gas-phase reaction Al(OtBu)3 + NH3 → Al(NH2)(OtBu)2 + tBuOH by r2SCAN-D4//PBE0-D3(BJ) (remark: not checked against measurements; the saddle lies below the separated products; the reactants first form a complex; the barrier from the reactants' complex may be much higher) → one-step activation enthalpy at 298 K relative to the separated reactants -44.9 kJ mol⁻¹
Co(0001) + adatom, reaction CoCl2(CO)* → CoCl2(CO)(g) at the added Co atom (originally bonded to 3 Co), 1.31 nm^2 surface supercell by rev-vdW-DF2//r2SCAN+rVV10 (remark: not checked against measurements; a state may be metastable; another spin state is close in energy) → desorption energy of the volatile etch product 3.61 eV
the gas-phase dissociative electron attachment e⁻ + MoHF2 → MoHF + F⁻ by PBE0-D3(BJ)//ωB97X-D3(BJ) (remark: not checked against measurements) → thermodynamic threshold (T = 0 K) 2.01 eV
one He atom on free-standing graphene with a divacancy whose 4 rim atoms are replaced by N by HSE06-D3(BJ) on r2SCAN+rVV10 geometries (remark: r2SCAN+rVV10 missed its lab check on the few such cases measured) → energy of the physisorbed state relative to the separated adsorbate and surface -0.019 eV
amorphous phase of InGaZnO4 (270 K/ps quench), Zn atom (neighbours O at 1.90, 2.04 and 2.12 Å; H at 1.66 Å; nearest metal Ga at 2.79 Å; 1.66 Å from the defect) at an O vacancy holding one H (charge +1; as H on metal; the missing O was bonded to 1 In and 3 Zn; nearest metals Zn at 1.9 Å, Zn at 1.9 Å, Zn at 2.3 Å, In at 2.4 Å and Ga at 3.6 Å) by LAK on r2SCAN geometries (remark: such values missed their lab check; a learned potential made the glass; the sign means little, as η is near 1) → nuclear quadrupole coupling constant C_Q of ⁶⁷Zn -25.7 MHz, asymmetry parameter of the nuclear quadrupole interaction 0.92
a-Al2O3 (7.2 OH/nm²), reaction Mo(CO)6 → Mo(CO)5* + CO at a full inhibitor layer of hexafluoroacetylacetone (enol) (bound by Hhfac + OH* → C5HO2F6* + H2O; 2.7 per nm²), surface cell area 1.11 nm², p = 10 Pa by transition-state theory on HSE06-D3(BJ)//r2SCAN+rVV10 (remark: not checked against measurements; from a constrained structure, not a true saddle; one patch of a glass that a learned potential made; the slab has a lower form; with estimated vibrations) → log10[k(250 °C)/s⁻¹] for the adsorbed precursor state reacting -63.3
monoclinic ZrO2 (P21/c), Cl on O's site, charge 0, spin 1/2, on the O site with 3 Zr at a mean 2.09 Å, about C1 symmetry, nucleus: Zr with 7 O at 2.06 to 2.30 Å, 5.58 Å from the atom with the most spin by DD-PBE0 on HSE06 geometries → ∫(ρ↑ − ρ↓) dV over the atom's Voronoi cell 0.005 electrons
a-In–Ga–Zn–O with cation ratio In:Ga:Zn = 2:3:1, H atom (of a hydroxyl; nearest O at 0.990 and 1.62 Å; its O has Ga at 1.86 Å (which has 4 O), Ga at 2.18 Å (5 O)) at interstitial H (charge -1; as a hydroxyl; nearest metals Ga at 2.5 Å, Ga at 2.6 Å, Ga at 2.6 Å, In at 2.9 Å and In at 2.9 Å) by HSE06 on r2SCAN geometries (remark: such values missed their lab check, which had only other elements; a learned potential made the glass; it may ionize in a larger cell; metals trap two of the electrons, and in HSE06 such forms are almost never as stable as charge +1) → ²H quadrupole coupling constant C_Q 0.213 MHz, asymmetry parameter of the nuclear quadrupole interaction 0.05
CCHCHCHCCHCH2CO* → CH2CHCCHCHCHC* + CO* on Rh(111) by rev-vdW-DF2 → r‡(C–C), breaking bond 1.92 Å, TS imaginary mode frequency with a frozen slab (absolute value) 415 cm-1, q_Bader(ads) at the TS -0.90 e, ZPE correction to the forward barrier -0.07 eV
Σ83 (119)[1-10] symmetric tilt grain boundary in fcc Ir by DFT-r2SCAN → min. Ir-Ir interatomic distance, d_min 2.41 Å
the reaction star-C4* → CCC* + C* on Si-terminated MnP-type RhSi(011) (axes b < a < c), star-C4: three bare carbon atoms around a fourth by harmonic transition-state theory on optB88-vdW//rev-vdW-DF2 (remark: the same calculation in rev-vdW-DF2 missed its lab check on barriers) → log₁₀ of the forward rate constant kf (s⁻¹) at 200 °C 4.0, log₁₀ of the forward rate constant kf (s⁻¹) at 300 °C 5.7, log₁₀ of the forward rate constant kf (s⁻¹) at 400 °C 6.8, log10 of the site-normalized backward rate constant in s⁻¹ at unit coverages, 300 °C 1.5
Mo(NMe2)4 adsorbed on W(110), with half a layer of O in threefold hollows (2×1), molecular adsorption, coverage 0.88 nm⁻² by r2SCAN+rVV10 → Bader net charge on the adsorbed molecule or its fragments 0.41 e, ΔΦ -1.88 eV, size of the Hirshfeld-partitioned spin moment on the adsorbed species 0.87 Bohr magnetons